Simulation summary

K3Ce3TiSe8 [#166] | r2SCAN+rVV10 | μ_Ce 0.99 μ_B | μ_Ti 0.05 μ_B